DFT results

NH₂NH on the (211) surface of iridium precovered with 1.8 CH₂CHCH₂ species per nm², slab cell with a surface area of 1.09 nm² by rev-vdW-DF2 (remark: this method missed its lab check on clean surfaces) => formation energy ΔE_f with respect to gaseous NH₃ and H₂ 0.35 eV, change in adsorption energy relative to the clean surface (positive = weaker binding) 0.30 eV